1. BiSbTe3 (R3m), sheet, 1 layer: r²SCAN+D3(BJ) average nearest-neighbour interatomic distance 3.054 angstrom, out-of-plane distance between the outermost atoms 7.471 angstrom, length of lattice vector a 4.316 angstrom
2. BaMg3Ga2 (C2/m), (110) surface, 8.8 Å film: r2SCAN meta-GGA average nearest-neighbour interatomic distance 2.811 angstrom, film thickness (nucleus to nucleus) 8.102 angstrom, shortest interatomic distance 2.487 angstrom
3. BaIrPtGa2(100) slab (P4/nmm, No. 129), 10.9 Å slab: r2SCAN meta-GGA average nearest-neighbour interatomic distance 2.640 angstrom, film thickness (nucleus to nucleus) 9.191 angstrom, shortest interatomic distance 2.428 angstrom
4. beta-ZrSi (Cmcm), (100) surface, 5.6 Å film: r2SCAN meta-GGA average nearest-neighbour interatomic distance 2.559 angstrom, film thickness (nucleus to nucleus) 3.977 angstrom, shortest interatomic distance 2.424 angstrom
5. Cu7Al3 (C2/m), (100) surface, 6.4 Å film: r2SCAN meta-GGA average nearest-neighbour interatomic distance 2.496 angstrom, film thickness (nucleus to nucleus) 5.011 angstrom, shortest interatomic distance 2.438 angstrom
6. Ag2In(100) slab (Pnma, No. 62), 11.9 Å slab: r2SCAN meta-GGA average nearest-neighbour interatomic distance 2.873 angstrom, film thickness (nucleus to nucleus) 10.66 angstrom, shortest interatomic distance 2.820 angstrom
7. LaNiGe3 (I4mm), (100) surface, 8.7 Å film: r2SCAN meta-GGA average nearest-neighbour interatomic distance 2.504 angstrom, film thickness (nucleus to nucleus) 6.725 angstrom, shortest interatomic distance 2.256 angstrom
8. Au2Ag2SnBi(100) slab (I4mm, No. 107), 8.3 Å slab: r2SCAN meta-GGA average nearest-neighbour interatomic distance 2.830 angstrom, film thickness (nucleus to nucleus) 6.788 angstrom, shortest interatomic distance 2.783 angstrom